First-principles data

CCSD(T) at the basis limit predicts that the H2FSi–OH species has a silicon–oxygen bond energy of 5.777 eV, an E(products) − E(reactants) for reaction with one F atom of -1.173 eV and a reaction energy with a CF radical of -2.199 eV.
OrbMol (a learned potential, on PBE0 structures) predicts that the H2(HO)Si–OH species has a silicon–oxygen bond energy of 5.602 eV and an E(products) − E(reactants) for reaction with one F atom of -0.995 eV.
CCSD(T) at the basis limit predicts that the F2(H3SiO)Si–OH species has a silicon–oxygen bond energy of 6.083 eV, an E(products) − E(reactants) for reaction with one F atom of -1.126 eV and a reaction energy with a CF radical of -2.153 eV.